Heusler AlTiRu2
functional: DFT (r2SCAN)
permittivity at 633 nm (ε1): 21
permittivity at 633 nm (ε2): 17

MgZnMnO4 in Imma
functional: r2SCAN+U
electron effective mass: 1.30 m_e

monoclinic MnAgO2 in No. 12
functional: r2SCAN+U
field gradient Vzz (O): 4.08 ×10²¹ V/m²
field gradient's asymmetry (O): 0.97
quadrupole coupling size (O): 2.53 MHz
highest NQR line (O): 0.672 MHz

cubic Fr2LiIrC6N6 in No. 225
functional: DFT (r2SCAN)
elastic constant (C11): 49.9 GPa
elastic constant (C12): 16.7 GPa
elastic constant (C44): 3.7 GPa

rhombohedral MnPSe3 in No. 148
functional: r2SCAN+SOC
magnetic anisotropy constant: -0.35 MJ/m³
magnetic anisotropy energy: -0.26 meV per magnetic atom

Zr3GeC in Cmcm
functional: DFT (r2SCAN)
states at the Fermi level per eV per atom of its element (Zr 4d): 0.68
states at the Fermi level per eV per atom of its element (Ge 4s): 0.011
states at the Fermi level per eV per atom of its element (Ge 4p): 0.18
states at the Fermi level per eV per atom of its element (C 2p): 0.083

monoclinic Ti2HgBr6 in No. 12
functional: r2SCAN+U+rVV10
magnetisation: 0.073 T

monoclinic Cu3Pb2B4O11 in No. 13
functional: r2SCAN+U
formation energy: -1.9 eV/atom

monoclinic TbNd2Na3Se6 in No. 12
functional: hybrid DFT (HSE06)
remark: 4f levels left out
calculated band gap: 2.5 eV

BaCu(PO4)Cl in P212121
functional: DFT (r2SCAN)
bulk modulus: 62 GPa

monoclinic SnCdCa2Cl8 in No. 10
functional: r2SCAN+rVV10
energy above hull: 35 meV/atom
cohesive energy: 3.67 eV/atom
density: 3.02 g/cm³
formation energy with spin-orbit coupling: -2.027 eV/atom

triclinic C14H13BrClN3O3 in No. 2
functional: r2SCAN+rVV10
formation energy: -0.2 eV/atom

La2AuGa in P21/m
functional: DFT (r2SCAN)
formation energy: -0.7 eV/atom

La2Fe5B4 in C2/m
functional: r2SCAN+SOC
magnetic anisotropy constant: 0.14 MJ/m³
magnetic anisotropy energy: 0.025 meV per magnetic atom
magnetic anisotropy field: 0.42 T
magnetic hardness parameter: 0.51
bound on the energy product: 130 kJ/m³
spin magnetisation: 0.81 T

orthorhombic Al2AuBa in No. 63
functional: DFT (r2SCAN)
resistivity times mean free path along worst axis: 27.7 ×10⁻¹⁶ Ω m²

hexagonal BiK2Fr4Sb in No. 187
functional: r2SCAN+rVV10
energy above hull: 8 meV/atom
density: 5.14 g/cm³
formation energy with spin-orbit coupling: -0.514 eV/atom

tetragonal Ca2SbAs2 in No. 127
functional: r2SCAN+rVV10
volume: 25 Å³/atom

Hf2FeCu in Fm-3m
functional: DFT (r2SCAN)
mean Bader basin volume (Hf): 14.7 Å³
mean Bader basin volume (Fe): 18.6 Å³
mean Bader basin volume (Cu): 16.9 Å³

orthorhombic GaCuFrF6 in No. 74
functional: hybrid DFT (HSE06)
sizes of the largest moments within atomic spheres (Cu): 0.83 μB

Pd2Al in Pnma
functional: DFT (r2SCAN)
resistivity times mean free path along worst axis: 19.4 ×10⁻¹⁶ Ω m²

triclinic CrAg2Br6 in No. 2
functional: r2SCAN+U+rVV10
plasma frequency: 0.63 eV
rms Fermi velocity: 1.14 ×10⁵ m/s
resistivity times mean free path: 155 ×10⁻¹⁶ Ω m²
lowest plasma frequency: 0.31 eV
highest plasma frequency: 0.88 eV
resistivity times mean free path along best axis: 86.5 ×10⁻¹⁶ Ω m²

tetragonal U2CaCs2O7 in No. 139
functional: r2SCAN+U
electron mass (in the ab plane): 3.5 m_e

Y2Pt9Ga in P4/mmm
functional: DFT (r2SCAN)
nearest neighbours (Pt–Ga): 2.74 Å
nearest neighbours (Pt–Pt): 2.74 Å
nearest neighbours (Y–Pt): 2.87 Å

CuAu-ordered Ga2SbAs in P-4m2
functional: r2SCAN+rVV10
bulk over shear modulus: 1.60
longitudinal sound speed: 4.61 km/s
transverse sound speed: 2.70 km/s
mean sound speed: 2.99 km/s
Debye temperature: 303 K
minimum lattice thermal conductivity: 0.64 W/(m K)

tetragonal PtCs2I2Cl4 in No. 139
functional: r2SCAN+rVV10
mean Bader basin volume (Cs): 37.2 Å³
mean Bader basin volume (Pt): 17.2 Å³
mean Bader basin volume (I): 40.2 Å³
mean Bader basin volume (Cl): 28.9 Å³

tetragonal Y5PbTe4 in No. 87
functional: r2SCAN+rVV10
calculated band gap with spin-orbit coupling: 0.00 eV

rhombohedral SnPbLi2Cl6 in No. 146
functional: DFT (r2SCAN)
r2SCAN gap without the coupling: 3.86 eV

tetragonal CuTl2RbBr5 in No. 108
functional: r2SCAN+U+rVV10
states at the Fermi level: 0.35 per eV per atom

telluronevskite (Bi3TeSe2) in No. 164
functional: r2SCAN+rVV10
electrons per atom (filled shells, Bi 6s): 1.9
band centre from the Fermi level (filled shells, Bi 6s): -11.05 eV
electrons per atom (filled shells, Bi 6p): 2.7
electrons per atom (filled shells, Te 5s): 1.8
band centre from the Fermi level (filled shells, Te 5s): -11.51 eV
electrons per atom (filled shells, Te 5p): 4.5

FeCo4Zn2 in Cmmm
functional: DFT (r2SCAN)
absorption of a small sphere in water (400 to 700 nm): 17 μm²/μm³
absorption of a small sphere in water (700 to 1350 nm): 4.3 μm²/μm³

monoclinic OsTl2Cl6 in No. 12
functional: r2SCAN+rVV10
electron mass (at 27° from the normal to the ab plane): 3.0 m_e
electron mass (along [10−1]): 3.0 m_e
electron mass (along b): 8.2 m_e

La6Al2CO in Fm-3m
functional: DFT (r2SCAN)
mean Bader basin volume (La): 25.8 Å³
mean Bader basin volume (Al): 42.6 Å³
mean Bader basin volume (C): 16.9 Å³
mean Bader basin volume (O): 13.1 Å³